First-principles data

- clean Ir(111) surface, band of the skeletal bend at CH bonded to two C and Ir (mixed with the bend of CH bonded to two C and Ir; skeletal bend at Ir bonded to two C and 9 Ir; the highest in wavenumber of 4 such; 2 modes per cell) at the reacting site after the step RuCp2 → Ru(C5H5)* + C5H5*, lateral cell size 1.0 nm²: r2SCAN+rVV10 (remark: such values missed their lab check in r2SCAN+rVV10; the product may have lower forms) minimum harmonic wavenumber among the band's modes 772 1/cm, highest harmonic frequency in the band 777 1/cm
- alpha-alumina, Si–Hf defect pair (Si_Al–Hf_Al), charge +1, spin 1/2, about C3 symmetry, nucleus: O with 1 Si at 1.68 Å and 3 Al at 1.91 to 2.10 Å, 1.68 Å from the atom with the most spin, mean of 3 alike: HSE06 (remark: this charge is never the stable one) ¹⁷O hyperfine coupling (Axx + Ayy + Azz)/3 -28.0 MHz, anisotropic ¹⁷O hyperfine coupling constant b (A∥ = a + 2b) -4.44 MHz, ¹⁷O CQ -3.45 MHz, EFG asymmetry parameter η 0.83, Voronoi spin population of the atom 0.025 electrons, s-projected spin magnetization within the atom's PAW sphere 0.003 electrons
- (100) HfF₄, ligand transfer F* + Al(CH3)3 → CH3* + AlF(CH3)2, which hands CH3 to a top Hf atom (originally bonded to 6 F; already with 2 CH3 in place of as many F), lateral cell area of 1.52 nm²: ωB97M-V//r2SCAN+rVV10 (remark: not checked against measurements) adsorption energy of the unreacted molecule (negative = exothermic) -1.38 eV, reaction energy with the surface in its lowest-energy configuration found, separated reactants to separated products 0.97 eV
- amorphous In-Ga-O with In:Ga = 1:1, O atom (bonded to 3 In and 1 Ga; 2.62 Å from the defect) at interstitial H (charge -1; as H on metal; nearest metals Ga at 1.5 Å, In at 2.0 Å, In at 2.8 Å, Ga at 3.1 Å and In at 3.5 Å): r2SCAN (remark: such values missed their lab check; a learned potential made the glass; usually not the lowest form at this charge; the sign means little, as η is near 1) ¹⁷O C_Q -3.37 MHz, EFG asymmetry parameter η 0.97
- gaseous PtH(SiCl3)Cl2(CO)2: ωB97X-D3(BJ) dipole moment 4.36 D
- a free-standing (001) film of 6 cation layers cut from polar orthorhombic (Pca21) Hf0.5Zr0.5O2, polar axis c, Hf and Zr in alternate planes, 1×2 cell, with 2 × (OH⁻ added on the positive face and H⁺ added on the negative face), doped with 1 Ce for Hf per 53 Å² cell, dopants in the outermost cation layer at the polarization's positive face: one-shot HSE06 on r2SCAN+rVV10 orbitals and geometries (remark: the same calculation in r2SCAN+rVV10 missed its lab check) Ce segregation energy from the middle of the slab, negative values favourable -0.685 eV per Ce
- bare rutile TiO₂(110), ordered monolayer of the thiol C11H25NS (R-SH → RS* + H*, R = 11-aminoundecyl, H* on a surface anion), grafting density 5.23 molecules/nm², 2 per simulation cell: rev-vdW-DF2 (remark: not checked against measurements; sensitive to the slab's thickness; not every molecule is bonded to the surface; protons moved, so the layer isn't quite the equation's product) grafting energy per molecule from the vapour onto the ungrafted surface (favourable when negative) -1.60 eV, reaction energy per unit area relative to the uncoated surface and gas-phase molecules (negative = favorable) -8.3 eV/nm²
- β-Si₃N₄(0001) slab with 6.0 NH₂ and 6.0 NH surface sites per nm², reaction N-SiH3* + N2H4 → N-SiH2(NHNH2)* + H2 (co-reactant's ligand exchange; following N-H* + SiH3(NiPr2) → N-SiH3* + HNiPr2; the grafted Si is bonded to one NH of the surface), periodic cell with a 1.50 nm² cross section: r2SCAN+rVV10 d(Si–N) of the new bond in the product 1.74 Å, d(H–N) of the new bond in the product 1.01 Å
- rhodium silicide (RhSi) (No. 62), Sb substitutional on Si (Sb_Si): r2SCAN Sb Bader charge 0.59 e, local magnetic moment on Sb 0 Bohr magnetons, defect relaxation volume 9.9 Å^3, closest Sb-Rh contact 2.54 Å, closest Sb-Si contact 2.78 Å
- the gas-phase ion-pair formation e⁻ + V(SMe)4 → V(SMe)3⁺ (rearranged) + SMe⁻ + e⁻: PBE0-D3(BJ)//ωB97X-D3(BJ) (remark: not checked against measurements) thermochemical threshold at 0 K 8.14 eV
- β-ZrF4(100) with one added ZrF4 unit, reaction Zr* + 4 F* + 3 NH3(g) → ZrF(NH2)3(g) + 3 HF(g) at the added Zr atom (originally bonded to 6 F), 1.54 nm² cell: r2SCAN+rVV10 (remark: this method missed its lab check on which materials etch) overall reaction energy, normalized per atom removed 5.91 eV
- titanium monosilicide (TiSi) (No. 62), Heᵢ migration: PBEsol on rescaled r2SCAN geometries (remark: not checked against measurements) diffusion barrier along [010] without ZPE correction 0.33 eV, ZPE-corrected migration barrier in the [010] direction (ZPE from r2SCAN) 0.34 eV
- α-cristobalite SiO₂(101) surface with 4.9 single silanol groups per nm², band of the symmetric C-H stretch of CH3 bonded to N (6 modes per cell) at the reacting site after the step Mg-O-H* + Hf(NMe2)4 → Mg-O-Hf(NMe2)3* + HNMe2 (earlier: MgCp2 binds at O-H and loses Cp as CpH, then H2O replaces the grafted group's Cp with OH, releasing CpH), lateral cell size 1.6 nm²: r2SCAN+rVV10 (remark: such values missed their lab check in r2SCAN+rVV10; the product may have lower forms) minimum harmonic wavenumber among the band's modes 2929 1/cm, highest harmonic frequency in the band 2952 1/cm
- Al diffusion along the Σ7 (21-30)[0001] symmetric tilt grain boundary in hcp Ru: r2SCAN (remark: this method missed its lab check) Ea along [0001], with any defect formation energy included 2.48 eV, Ea along [45̄10], with any defect formation energy included 3.41 eV
- bare MgO(100), etch step SF4(g) → F (on 1 Mg) + SF3 (on 2 Mg and 1 O), with the surface's Mg-O parted (SF4 breaking its S-F bond), 1.41 nm² cell: HSE06-D3(BJ)//r2SCAN+rVV10 (remark: not checked against measurements; a barrierless path may exist; the path starts from an adduct; the saddle covers only a later part of the step; the saddle covers only part of the step) reverse barrier 0.17 eV
- ferroelectric t-PbZr₀.₅Ti₀.₅O₃(001) (P4mm) between (001)-oriented chromium plates with no voltage across them, 17 cation planes thick, ending in (Zr,Ti)O2, ordered alloy, bcc Cr strained to fit the film, abrupt single-domain model: PBEsol on r2SCAN+rVV10 geometries (remark: the same calculation in r2SCAN+rVV10 missed its lab check; carriers spilled into the film in r2SCAN+rVV10, so barriers and fields reflect a pinned band edge, not the interface; includes any change in the interface's bonding) change in the interfacial barrier EC − EF on ferroelectric switching (P away from minus toward the electrode) 0.57 eV
- silicon (Si) (No. 227), (310) surface plane, 18.1 Å thick slab, stepped cut, 10.18 × 10.18 Å surface cell, γ = 115°: r2SCAN (remark: may be a surface state) depth of the highest occupied level below the vacuum level, smaller of 2 distinct values 4.72 eV, highest of the 2 distinct vacuum-referenced ionization energies 4.94 eV
- Ti-substituted rutile GeO₂ (P42/mnm) ([Ti] = 1.5×10²¹ cm⁻³, 4.17% of Ge sites), periodic dopants in charge state q = 0, undoped lattice parameters from r2SCAN, w/o SOC: LAK on r2SCAN geometries (remark: not checked against measurements) theoretical mean energy of the Ti d level in the gap (above the valence band edge) 2.90 eV, theoretical bottom of the Ti d level in the gap (above the valence band edge) 2.89 eV, theoretical top of the Ti d level in the gap (above the valence band edge) 2.91 eV, filling of the Ti d level in the gap 0.0 %, share on Ti of the Ti d level in the gap 86 %
- polar o-HfO₂ co-doped on the cation sublattice with Mg (3.12%) and W (3.12%), stress-free, one SQS (Hf₃₀MgWO₆₄), homogeneous switching, polar layers become spacers and spacers become polar: r2SCAN+rVV10 (remark: not checked against measurements) ferroelectric switching barrier 70.7 meV per formula unit, reaction energy of polarization switching, E_final − E_initial, without dopant rearrangement -1.1 meV per formula unit, switched charge density along c divided by two (Ps) 53.4 μC/cm²
- diffusion of the interstitial H along the coincidence interface of NiAl(110) with N-terminated wurtzite AlN(000-1), matched at 8:11 surface cells, rotated by 12.4°, AlN strained by 3.7% and -2.7%: RPBE (remark: the same calculation in r2SCAN missed its lab check; an idealized interface) defect segregation energy with respect to bulk NiAl (negative = bound) -0.77 eV
- amorphous In-Ga-Zn-O (In:Ga:Zn = 2:3:1), O atom (bonded to 2 In and 1 Ga; 2.77 Å from the defect) at an O vacancy holding one H (charge +1; as H on metal; the missing O was bonded to 2 In, 1 Ga and 1 Zn; nearest metals Ga at 2.1 Å, In at 2.2 Å, Zn at 2.3 Å, In at 2.9 Å and Ga at 3.5 Å): LAK on r2SCAN geometries (remark: such values missed their lab check; a learned potential made the glass) ¹⁷O C_Q 4.93 MHz
- monoclinic zirconia (No. 14), C substitutional on O (C_O), O site type: 3 × Zr at mean 2.09 Å, spin polarization 1 μB at q = +1 and 0 μB at q = 0, metastable minimum used for q = 0: DD-r2SCAN + one-dimensional multiphonon theory with HSE06 coupling (remark: one charge is never the lowest (negative U); other routes probably dominate; depends on where the coupling is taken; such values missed their lab check badly, and real capture can be far faster) direct multiphonon electron capture cross-section at 300 K, charge state +1 2.7e-18 cm²
- Se on Si's site near the interface of pseudomorphic Si0.75Ge0.25 on Si(001), 2.0 Å into the Si from interface 1, at a site bonded to 4 Si: TASK (remark: one site in one model; the same calculation in HSE06 missed its lab check) defect transition level (+2/+1) above EV of Si₀.₇₅Ge₀.₂₅ 0.12 eV, defect transition level (+1/0) above EV of Si₀.₇₅Ge₀.₂₅ 0.52 eV
- free monolayer of h-BN, one impact of a neutral 5 eV O atom, incident along the normal, aimed at a point 0.1 Å from the highest B atom, on a line that passes 0.10 Å from B at the top and 1.38 Å from N at the top, slab at 0 K: r2SCAN molecular dynamics (remark: the total energy wasn't well conserved; one trajectory, not a mean) E_kin of the remaining atoms at the final time step (144 fs) 2.13 eV, change in potential energy ΔU at the end of the trajectory, t = 144 fs 1.93 eV, heat carried away to the surrounding material via damping during the entire 144 fs simulation 0.19 eV
- zinc-blende GaAs (F-43m), B on Ga's site next to O on As's site, charge 0, spin 1/2, about C3v symmetry, nucleus: Ga with 4 As at 2.44 to 2.49 Å, 3.9 Å from the atom with the most spin, mean of 6 alike: PBEsol on HSE06 geometries (remark: this charge is never the stable one; the isotropic part lacks core polarization) isotropic hf interaction constant a of ⁶⁹Ga 45.1 MHz, b(⁶⁹Ga) (axial hf term, A∥ = a + 2b) 1.20 MHz
- hexagonal ZnO (P63mc) with Ge substituting for 6.25% of the Zn atoms (2.6×10²¹ cm⁻³), neutral dopants repeated periodically, r2SCAN lattice constants of the undoped host, site symmetry m (Cs), SOC neglected: r2SCAN (remark: not checked against measurements) theoretical mean in-gap impurity-band position ⟨EIB⟩ − E_VBM 0.81 eV, theoretical lowest energy of the dopant-induced band in the gap, referenced to the top of the valence band 0.27 eV, theoretical E_top − E_VBM for the impurity band in the gap 0.92 eV, filling fraction of the dopant-induced band in the gap 100 %, Ge-projected weight of the in-gap impurity band 26 %, in-gap IB weight on the NN atoms of Ge 50 %
- cubic yttrium oxide, Si substitutional on Y (Si_Y), charge 0, spin 1/2, on the Y site with 6 O at a mean 2.28 Å, about C1 symmetry, nucleus: O with 4 Y at 2.21 to 2.30 Å, 4.17 Å from the atom with the most spin: r2SCAN on HSE06 geometries (remark: this charge is never the stable one) Voronoi spin population of the atom 0.057 electrons
- adsorbed HF on Al-terminated Ni₂Al₃(101̄1): detailed balance with unit sticking on rev-vdW-DF2 (remark: this method missed its lab check on binding energies) log₁₀ of the desorption rate coefficient in s⁻¹ at 200 °C 10.6, log₁₀ of the desorption rate coefficient in s⁻¹ at 300 °C 11.3, log₁₀ of the desorption rate coefficient in s⁻¹ at 400 °C 11.7
- tetragonal germanium dioxide, V_O, electrically neutral: PBEsol (partly with r2SCAN force constants) + T-matrix (remark: not checked against measurements; a lower structure may have been missed; this charge state may not be the stable one) lowest resonant phonon-scattering frequency, sharp or broad, from the scattering phase shifts 2.8 THz
- gaseous YCp2Br⁺, doublet, cation of: bromobis(cyclopentadienyl)yttrium: ωB97X-D3(BJ) highest Hirshfeld spin population on one cyclopentadienyl ligand 0.77, Hirshfeld Nα − Nβ for the Br atom 0.14
- an O vacancy with added N near the interface of monoclinic HfO2(001) on amorphous SiO2, 5.9 Å into the monoclinic HfO2 from interface 1: HSE06 (remark: one site in one model; this method missed its lab check) isotropic HFCC (14N) of the atom with the largest spin population, charge state +2 31.0 MHz
- elementary step SiH₂I₂* → SiH₂I* + I* on the F-precovered (5.1 per nm²) Si-terminated IrSi(011) surface, axes b < a < c, simulation cell of 1.57 nm² in the surface plane: harmonic transition-state theory on r2SCAN+rVV10//rev-vdW-DF2 (remark: the same calculation in rev-vdW-DF2 missed its lab check on clean surfaces' barriers; any barrier to entering the layer is left out) base-10 logarithm of the reaction probability per incident gas molecule at 300 °C, if not blocked by the layer -1.3